third transition state for Si–O bond cleavage in Si(OSiH3)F2-OSiH3 (SiO2 cluster model) by HF in water, 3 further explicit waters, etchant at 1 mol/L, associative path; at this point: Si-O breaks by B3LYP-D4/C-PCM => Si(central)–O(leaving) bond length 2.258 Å, absolute value of the imaginary frequency 152 cm^-1
m-HfO2 (110) slab in vacuum (P21/c, 8 cation layers), at -3% biaxial strain, bare by one-shot HSE06 on r2SCAN+rVV10 orbitals and geometries (remark: not checked against measurements) => surface energy σ (mean of both faces, relative to the equally strained crystal) 1.66 J/m^2, E − E_bulk(monoclinic P21/c, unstrained) 549.1 meV per cation, E_rel of the parent bulk at equal strain (ref. unstrained bulk m-phase, P21/c) 87.1 meV per cation
InGaZnO4 in the amorphous state, Ga atom (neighbours O at 1.90, 1.90, 1.96, 2.00 and 2.01 Å; nearest metal In at 3.12 Å), defect-free, quenched sample 4 by LAK ΔSCF on r2SCAN geometries (remark: not checked against measurements; a learned potential made the glass) => ΔEB(Ga 2p) with respect to the pristine-film Ga average -0.09 eV
cubic BN, Mo substitutional on B, charge +1, 2 unpaired electrons, no free-carrier scattering, 1e20 defects/cm³ by r2SCAN + T-matrix and Boltzmann transport (remark: this method missed its lab check on dopants that give free carriers; the defect's scattering is probably a little low; leaves out scattering by the defect's spin or reorientation) => lattice contribution to the thermal conductivity at 200 K 385 W/m-K, lattice contribution to the thermal conductivity at 400 K 290 W/m-K, lattice contribution to the thermal conductivity at 600 K 251 W/m-K
pristine Mo(110), ordered monolayer of the phosphonic acid C6H6F9O3P (R-PO(OH)2 → RPO3H* + ½ H2, R = 1H,1H,2H,2H-perfluorohexyl), 3.58 molecules per nm², 1 per cell by rev-vdW-DF2 (remark: not checked against measurements) => reaction energy per molecule relative to the uncoated surface and gas-phase molecules (negative = favorable) -3.09 eV, area-normalised energy of reaction between the uncoated substrate and the vapour (negative when exothermic) -11.1 eV/nm², work function of the bare surface 4.86 eV
Al(C2H5)Cl on Al/Ni-terminated NiAl(110) by r2SCAN+rVV10//rev-vdW-DF2 (remark: the same calculation in rev-vdW-DF2 missed its lab check) => E_form using solid Al and CH4, HCl and H2 gases as references -1.08 eV
amorphous In-Ga-Zn-O (In:Ga:Zn = 2:1:2), In atom (bonded to 6 O; 2.97 Å from the defect) at interstitial H (charge -1; as H on metal; nearest metals In at 1.8 Å, In at 2.0 Å, In at 3.0 Å, Ga at 3.0 Å and Zn at 3.2 Å) by r2SCAN (remark: such values missed their lab check, which had only other elements; a learned potential made the glass; usually not the lowest form at this charge) => ¹¹⁵In nuclear quadrupole coupling constant (C_Q) 203 MHz, ηQ 0.75
bare TiN(100), reaction Mo(MeCp)(CO)2(NO) → O* + C8H7MoNO2* (Mo(MeCp)(CO)2(NO) = dicarbonyl(methylcyclopentadienyl)(nitrosyl)molybdenum), 1.16 nm² cell, gas at 10 Pa by transition-state theory on rev-vdW-DF2//r2SCAN+rVV10 (remark: this method missed its lab check on sticking probabilities) => Arrhenius activation energy of the reaction from the adsorbed state at 250 °C 0.50 eV, log10(k/s⁻¹) from the adsorbed state at 250 °C 8.4, log10 of the reverse rate constant in s⁻¹ at 250 °C -4.1, base-10 logarithm of the reactive sticking coefficient, 250 °C 0.0
amorphous Ga2O3, H atom (neighbours Ga at 1.54 Å (which has 3 O); nearest O at 2.57 and 2.65 Å) at interstitial H (charge -1; as H on metal; nearest metals Ga at 1.5 Å, Ga at 2.7 Å, Ga at 2.9 Å, Ga at 3.1 Å and Ga at 3.4 Å) by LAK on r2SCAN geometries (remark: such values missed their lab check, which had only other elements; a learned potential made the glass; usually not the lowest form at this charge) => ²H quadrupole coupling C_Q (eQV_zz/h) 0.083 MHz, ηQ 0.10
MoF3(a) → MoF2(a) + F(a) on the Si-terminated (112) face of the tetragonal polymorph of MoSi2 by r2SCAN+rVV10//rev-vdW-DF2 (remark: this method puts whole depositions too far uphill; the surface itself rearranges) => energy of reaction with all species adsorbed separately -0.31 eV
CoSi2(111) without adsorbates, its outer trilayer consisting of one Co plane between two Si planes, surface Si atom (bonded to 3 Co and 3 Si, and to O of the adsorbate; 0.1 Å below the adsorbate-free surface's top heavy atom) beside intact adsorbed SiMe3(OH), coverage 0.91 per nm² by r2SCAN+rVV10 => Si-Co bond length (min) 2.26 Å, largest bond length d(Si–Co) 2.29 Å, shortest Si–Si bond 2.56 Å, d_max(Si–Si) 2.60 Å, Si(surface)-O(adsorbate) bond distance 1.87 Å
the Si-terminated fluorite NiSi2(111) / 7 atomic planes of N-terminated rock-salt TiN(111) / Si-terminated fluorite NiSi2(111) junction, listed from the bottom up, matched at 7:12:7 surface cells, strained by up to 1.9%, each crystal's close-packed rows turned from the last one's by 11° then 11°, the two leads aligned by PBEsol + Landauer transport (remark: the same calculation in r2SCAN missed its lab check on sharp joins of pure metals; an idealized interface) => RA product 3.23 fΩ m², R̄ 65.9 %, G/A (Landauer) 0.2039 ×10¹⁵ S/m²